| compound | space group | system | method | remark | result |
|---|---|---|---|---|---|
| amorphous phase of In-Ga-Zn-O with 2:3:1 cation stoichiometry | - | O atom (neighbours Ga at 1.79 Å (which has 4 O), Ga at 2.00 Å (5 O), In at 2.13 Å (5 O); 2.48 Å from the defect) at interstitial H (charge -1; as H on metal; nearest metals Ga at 1.8 Å, In at 2.0 Å, Ga at 2.8 Å, Ga at 3.0 Å and Ga at 3.2 Å) | LAK ΔSCF on r2SCAN geometries | not checked against measurements; a learned potential made the glass; usually not the lowest form at this charge; without the cell's charged background, about 0.2 eV higher per unit of positive charge | O 1s core-level shift (CLS) from the mean O binding energy in the pristine film -0.49 eV |
| amorphous InGaZnO4 generated with a cooling rate of 3 K/ps | - | O atom (of a hydroxyl; neighbours Ga at 1.87 Å (which has 4 O), Zn at 2.00 Å (4 O); H at 0.989 Å; 0.99 Å from the defect) at interstitial H (charge +1; as a hydroxyl; nearest metals Ga at 2.3 Å, Zn at 2.4 Å, Zn at 2.5 Å, Ga at 2.6 Å and Zn at 3.2 Å) | HSE06 ΔSCF on r2SCAN geometries | a learned potential made the glass; without the cell's charged background, about 0.2 eV higher per unit of positive charge | O 1s core-level shift (CLS) from the mean O binding energy in the pristine film 1.52 eV |
| monoclinic ZrO2 | - | tin-on-zirconium substitution (SnZr), charge 0, atom: O with 3 Zr at 2.12 to 2.23 Å and 1 Sn at 2.42 Å, 2.4 Å from the defect | HSE06 ΔSCF on r2SCAN geometries | such values missed their lab check | ΔEB(O 1s) relative to the same site in the perfect lattice -0.32 eV; O 1s core-level binding energy shift relative to the average over O sites in the perfect crystal -0.07 eV |
| monoclinic HfO2 | P21/c | In on Hf's site, charge -1, atom: O with 3 Hf at 2.11 to 2.19 Å and 1 In at 2.39 Å, 2.4 Å from the defect | HSE06 ΔSCF on r2SCAN geometries | such values missed their lab check | ΔEB(O 1s) relative to the same site in the perfect lattice -0.56 eV; O 1s core-level binding energy shift relative to the average over O sites in the perfect crystal -0.30 eV |
| amorphous phase of In-Ga-Zn-O with 5:1:6 cation stoichiometry | - | O atom (neighbours Ga at 1.86 Å (which has 4 O), Zn at 1.99 Å (4 O), Zn at 1.99 Å (4 O), In at 2.24 Å (6 O)), sample 3, generated by quenching, no defect introduced | r2SCAN ΔSCF | not checked against measurements; a learned potential made the glass | O 1s core-level shift (CLS) from the mean O binding energy in the pristine film 0.25 eV |
| amorphous In3GaZn2O8 with an amorphous Al2O3 overlayer | - | O atom (bonded to 3 Al at 1.76 to 1.79 Å; 1.4 Å into the amorphous Al2O3 from the interface) in a stack | PBEsol ΔSCF on HSE06 geometries | atoms' shifts narrowly missed their lab check; one small model of the interface; includes this model's interface dipole | core-level shift (CLS) of O 1s from its mean binding energy at interior sites of the amorphous In3GaZn2O8 1.54 eV; initial-state shift ΔEB of the O 1s level relative to its mean in the interior of the amorphous In3GaZn2O8 0.02 eV; O 1s final-state shift vs. the mean BE inside the a-In3GaZn2O8 layer 1.52 eV |
| amorphous phase of In-Ga-Zn-O with 4:2:3 cation stoichiometry | - | O atom (of a hydroxyl; neighbours Ga at 2.11 Å (which has 6 O), In at 2.18 Å (6 O), In at 2.51 Å (6 O); H at 1.008 Å; 1.01 Å from the defect) at interstitial H (charge +1; as a hydroxyl; nearest metals Ga at 2.5 Å, In at 2.5 Å, In at 2.6 Å, Ga at 2.7 Å and In at 2.8 Å) | HSE06 ΔSCF on r2SCAN geometries | a learned potential made the glass; without the cell's charged background, about 0.2 eV higher per unit of positive charge | O 1s core-level shift (CLS) from the mean O binding energy in the pristine film 0.95 eV |
| structural model 4 of SiO2 on (001)-oriented Si | - | O atom (bonded to 1 Si at 1.53 Å; 0.0 Å from the defect's centre; 7.5 Å into the amorphous SiO2 from the interface) at an O dangling bond (backed by one Si) (charge -1; 7.5 Å into the amorphous SiO2 from the interface) in a stack | HSE06 ΔSCF | atoms' shifts narrowly missed their lab check; one small model of the interface | ΔEB(O 1s) relative to the same atom in the defect-free system -5.49 eV |